Simulation summary

Al2O3 on Ga-terminated GaAs(001), O atom (bonded to 3 Al at 1.73 to 1.87 Å; 6.2 Å into the amorphous Al2O3 from the interface) in a stack by PBEsol ΔSCF on HSE06 geometries (remark: atoms' shifts narrowly missed their lab check; one small model of the interface) => core-level O 1s binding-energy shift (relative to the mean line inside the amorphous Al2O3) 0.03 eV, initial-state part of the O 1s shift (relative to the mean line inside the amorphous Al2O3) 0.01 eV, final-state (screening) part of the O 1s shift (relative to the mean line inside the amorphous Al2O3) 0.02 eV
amorphous InGaZnO_x (In/Ga/Zn molar ratio 1/1/2), O atom (neighbours Zn at 2.05 Å (which has 4 O), In at 2.18 Å (6 O), In at 2.21 Å (5 O), In at 2.29 Å (5 O); 2.87 Å from the defect) at an O vacancy holding one H (charge +1; as H on metal; the missing O was bonded to 1 In, 1 Ga and 2 Zn; nearest metals Zn at 1.9 Å, Ga at 1.9 Å, In at 2.2 Å, Zn at 2.4 Å and In at 3.4 Å) by r2SCAN ΔSCF (remark: not checked against measurements; a learned potential made the glass; without the cell's charged background, about 0.2 eV higher per unit of positive charge) => core-level O 1s binding-energy shift (relative to its element's mean in the defect-free film) -0.49 eV
amorphous InZnO_x (In/Zn = 2/1), O atom (neighbours Zn at 1.92 Å (which has 4 O), In at 2.07 Å (5 O), In at 2.10 Å (6 O), In at 2.42 Å (6 O); 1.86 Å from the defect) at an O vacancy (charge +2; the missing O was bonded to 3 In and 1 Zn; nearest metals Zn at 1.9 Å, In at 2.3 Å, In at 2.6 Å, In at 2.7 Å and In at 3.2 Å) by LAK ΔSCF on r2SCAN geometries (remark: not checked against measurements; a learned potential made the glass; without the cell's charged background, about 0.2 eV higher per unit of positive charge) => core-level O 1s binding-energy shift (relative to its element's mean in the defect-free film) 0.79 eV
amorphous GaZnO_x (Ga/Zn = 2/1), O atom (neighbours Zn at 1.95 Å (which has 4 O), Zn at 1.98 Å (4 O), Zn at 2.09 Å (3 O), Zn at 2.09 Å (5 O); 2.67 Å from the defect) at interstitial H (charge -1; as H on metal; nearest metals Zn at 1.7 Å, Zn at 1.8 Å, Zn at 1.9 Å, Ga at 3.1 Å and Ga at 3.5 Å) by LAK ΔSCF on r2SCAN geometries (remark: not checked against measurements; a learned potential made the glass; usually not the lowest form at this charge; includes a lasting rearrangement of the glass; without the cell's charged background, about 0.2 eV higher per unit of positive charge) => core-level O 1s binding-energy shift (relative to its element's mean in the defect-free film) -1.10 eV
SiO2 on (11-20)-oriented SiC (4H polytype), O atom (bonded to 2 Si at 1.61 Å with an angle of 126°; 5.4 Å into the amorphous SiO2 from the interface) in a stack by HSE06 ΔSCF (remark: atoms' shifts narrowly missed their lab check; one small model of the interface) => core-level O 1s binding-energy shift (relative to the mean line inside the amorphous SiO2) -0.01 eV
bilayer of a-Al2O3 on top of a-InGa3Zn2O8, O atom (bonded to 1 H at 0.98 Å, 1 Al at 1.84 Å and 1 Ga at 1.88 Å; bonded to the added H; 0.2 Å into the amorphous InGa3Zn2O8 from the interface) at an O vacancy with added 2 H (charge +4; 0.7 Å into the amorphous InGa3Zn2O8 from the interface) in a stack by r2SCAN ΔSCF on HSE06 geometries (remark: atoms' shifts narrowly missed their lab check; one small model of the interface; includes a wider rearrangement of the stack; the passivant doesn't stay bonded at the defect) => core-level O 1s binding-energy shift (relative to the same atom without the defect) 2.69 eV
SiO2/Si(001) (model 2), O atom (bonded to 2 Si at 1.62 to 1.64 Å with an angle of 137°; 2.7 Å from the defect's centre; 0.6 Å into the amorphous SiO2 from the interface) at interstitial H (charge +1; 1.9 Å into the Si from the interface) in a stack by PBEsol ΔSCF on HSE06 geometries (remark: atoms' shifts narrowly missed their lab check; one small model of the interface) => core-level O 1s binding-energy shift (relative to the same atom without the defect) 0.75 eV, initial-state part of the O 1s shift (relative to the same atom without the defect) 0.83 eV, final-state (screening) part of the O 1s shift (relative to the same atom without the defect) -0.08 eV
ordered Hf0.5Zr0.5O2 in Pc, H(i)-Mg(Hf) pair, polar orthorhombic phase, Hf and Zr in alternate (001) planes, charge -1, atom: O with 2 Zr at 2.08 to 2.21 Å, 1 Hf at 2.16 Å and 1 Mg at 2.16 Å, 2.2 Å from the defect by HSE06 ΔSCF on r2SCAN geometries (remark: such values missed their lab check) => core-level O 1s binding-energy shift (relative to the same site in the perfect crystal) -0.61 eV, core-level O 1s binding-energy shift (relative to the mean over O's sites in the perfect crystal) -0.37 eV
pristine W(110), O atom (bonded to 3 W of the surface) of reacted N2O (split into N2 (on W) and O (on W)), at a coverage of 0.88/nm² by RPBE ΔSCF on r2SCAN+rVV10 geometries (remark: not checked against measurements; other products may be lower) => core-level O 1s binding-energy shift (relative to O bonded to N in gaseous N2O, after adding the adsorbate-free surface's work function) -6.35 eV
hydroxylated α-Al2O3(0001), with 15.3 bridging OH per nm², O atom (in a molecule with no bond to the surface; bonded to H and C; accepting 2 H bonds from O, donating an H bond to O) of intact adsorbed iPrOH, coverage 0.73 per nm² by PBEsol ΔSCF on r2SCAN+rVV10 geometries (remark: not checked against measurements) => core-level O 1s binding-energy shift (relative to O bonded to H and C in gaseous iPrOH) -1.97 eV
bare, unpassivated (100) TiN, O atom (in C5H2F5O2; bonded to H and C, and to Ti of the surface; donating an H bond to O) of reacted hexafluoroacetylacetone (enol) (split into C5H2F5O2 (on Ti) and F (on Ti)), at a coverage of 0.86/nm² by RPBE ΔSCF on r2SCAN+rVV10 geometries (remark: not checked against measurements; other products may be lower) => core-level O 1s binding-energy shift (relative to O bonded to H and C in gaseous Hhfac, after adding the adsorbate-free surface's work function) -3.64 eV
low-density a-InGaZnO4 model with ρ = 5.53 g·cm⁻³, O atom (neighbours Ga at 1.81 Å (which has 4 O), In at 2.11 Å (6 O), In at 2.34 Å (5 O); 3.36 Å from the defect) at an O vacancy (charge +2; the missing O was bonded to 1 Ga and 2 Zn; nearest metals Zn at 2.3 Å, Ga at 2.3 Å, Ga at 3.0 Å, Zn at 3.2 Å and Ga at 3.8 Å) by LAK ΔSCF on r2SCAN geometries (remark: not checked against measurements; a learned potential made the glass; includes a lasting rearrangement of the glass; without the cell's charged background, about 0.2 eV higher per unit of positive charge) => core-level O 1s binding-energy shift (relative to its element's mean in the defect-free film) -0.13 eV